Calculated properties

With RPBE on r²SCAN geometries, we obtain for Sc diffusing by the vacancy mechanism in W [Pm-3n] (substitutional on the W site, paired with V_W) (remark: not checked against measurements) a diffusion barrier along [010] of 3.45 eV, an upper bound on the migration barrier for three-dimensional diffusion of 3.57 eV, a maximum saddle-point energy of the dopant-moving jumps, with the lowest dopant–vacancy pair as zero of 3.45 eV and an Eb(solute–vacancy), with Eb > 0 for attraction of 0.70 eV. With DFT-PBEsol, we obtain for Fe migration by the interstitial mechanism in cubic Y2O3 [Ia-3] (path: the lowest for long-range travel, charge +3) (remark: not checked against measurements) a migration energy of 1.22 eV and a pressure derivative of the migration barrier, dE_m/dP of -2.3 Å^3. With PBEsol on r²SCAN geometries, we obtain for Cr diffusing by the vacancy mechanism in Al3Ni2 [P-3m1] (substitutional on the Ni site, paired with V_Ni) (remark: not checked against measurements; an upper bound; activation energies built on it missed their lab check) an in-plane migration barrier, (001) plane of 2.50 eV, an upper bound on the migration barrier for three-dimensional diffusion of 2.67 eV and a maximum saddle-point energy of the dopant-moving jumps, with the lowest dopant–vacancy pair as zero of 2.35 eV. Calculations on V migration by the interstitial mechanism in RuSi [Pm-3m] with RPBE on r²SCAN geometries (remark: not checked against measurements; a lower path may be missing) yield a barrier to long-range 3D migration of 0.37 eV, a transition-state solution energy of V, highest saddle, vs. elemental bulk V of 6.53 eV and a diffusion barrier between interstitial sites, excluding paths that rest on a host atom's site of 0.21 eV.